Computed values

[DFT-r2SCAN] PtIr2Si4 (space group R-3m, #166), pressurized to 3 GPa: softest optical mode frequency at q = 0 (negative if unstable) = 58.92 cm⁻¹
[DFT-r2SCAN] Sr2NbO4 (space group I4/mmm, #139), pressurized to 5 GPa: atomic volume = 14 Å^3/atom
[TM] Mn9CoPt2 (space group P-3m1) (remark: not the ground state): total magnetic moment per atom = 0.4 μ_B/atom
[DFT-r2SCAN] VCu (space group Pmma, #51), cell parameters taken from VPt: electronic density of states near the Fermi level (within about 0.2 eV) = 1.012 states/eV per atom, mean Fermi velocity ⟨v_F⟩ = 2.746 10⁵ m/s, direction-averaged Drude plasma frequency = 4.170 eV, orientation-averaged ρλ product = 9.008 10⁻¹⁶ Ω m²
[PET-MAD-S 1.6 (machine-learned potential)] Ga3Al3As2Sb4 (space group P3m1, #156): bulk modulus B = 54 GPa
[DFT-r2SCAN] TaNbW3 (space group I4mm, #107): phonon resistivity ρ_ph perpendicular to c at T = 300 K = 4.391 μΩ-cm, phonon-induced electrical resistivity in the c direction at 300 K = 6.626 μΩ-cm, total EPC strength λ = 0.216, 300 K electron mean free path = 19.18 nm
[OFR2] Sr2Au3Ga (space group Pmm2, #25): atomic volume = 25 Å^3/atom
[DFT (LDA)] ScIn2AlN4 (space group R-3m, #166), (0001) plane strained biaxially by +3.6%: E_strain = 39.11 meV/atom, direction-averaged in-plane stress σ_ip (positive for tension) = 15.24 GPa
[DFT-PBEsol] SnCd2Te3 (space group Pmn21, #31) (remark: without LO-TO splitting): ω_max(Γ) = 162 cm⁻¹
[SevenNet-l3i5 (machine-learned potential)] MnTe (space group P63/mmc, #194) (remark: not the ground state): highest Γ-point phonon frequency of the simulation cell = 173.8 cm⁻¹
[DFT-HSE06] Pt2Cu2AsPS4 (space group Cm), at 12 GPa: calculated E_g = 0.8 eV
[DFT-PBEsol] Mo2Co3Cu (space group R-3m, #166): C13 = 168.2 GPa, C33 = 368.3 GPa, C44 = 121.7 GPa, largest atomic spin magnetic moment = 0.598 μ_B, Voigt-Reuss-Hill Poisson ratio ν_VRH = 0.295, speed of sound (longitudinal, polycrystalline) = 6.457 km/s
[DFT-PBEsol] BaLa2SnO6 (space group R3) (remark: without LO-TO splitting): ω_max(Γ) = 555 cm⁻¹
[DFT-PBEsol] BaAuIn3 (space group I4mm, #107): electronic density of states near the Fermi level (within about 0.2 eV) = 0.399 states/eV per atom, G_Hill = 22.14 GPa, polycrystalline Young's modulus (Hill) = 58.33 GPa, C11 = 84.33 GPa, C12 = 20.76 GPa, C13 = 49.70 GPa
[DFT-HSE06] BaMgAuGa2 (space group Imm2, #44): formation energy per atom = -0.5 eV/atom
[DFT-HSE06] Mg2Zn3CdSe2Te4 (space group C2, #5): calculated smallest direct gap = 2.076 eV